First-principles data

gas-phase dissociation Y(EtCp) → Y + EtCp by r2SCAN-D4//ωB97X-D3(BJ) (remark: not checked against measurements; a ground state's spin is unsure; an atom's spin-orbit lowering may be too small) -> bond dissociation energy at 0 K 3.62 eV
surface reaction Mo(C2H5)I3_ads → MoI3_ads + C2H5_ads over Mo(110) by harmonic transition-state theory on RPBE//rev-vdW-DF2 (remark: a bond is so stretched that an adsorbate may be little more than its pieces; the barrier may be too low, as DFT didn't follow the whole path) -> log10 of the backward rate constant in s⁻¹ (300 °C, per site at unit coverages) 5.7
Se-doped GaAs (F-43m, 6.9×10²⁰ cm⁻³, 3.12% of As sites substituted), without spin-orbit coupling, periodic arrangement of neutral dopant atoms, undoped bulk r2SCAN cell dimensions by r2SCAN (remark: the same calculation in HSE06 missed its lab check) -> computed change in the band gap (undoped host with as many electrons in jellium) -0.004 eV
amorphous InGaZnO4, O atom (bonded to 2 In and 1 Zn; 2.81 Å from the defect) at an O vacancy holding one H (charge -1; as H on metal; the missing O was bonded to 1 In, 1 Ga and 1 Zn; nearest metals Zn at 2.0 Å, In at 2.1 Å, Ga at 2.2 Å, Ga at 2.6 Å and Ga at 2.9 Å) by LAK on r2SCAN geometries (remark: such values missed their lab check; a learned potential made the glass; it may ionize in a larger cell; metals trap two of the electrons, and in HSE06 such forms are almost never as stable as charge +1) -> quadrupole coupling C_Q of ¹⁷O 4.98 MHz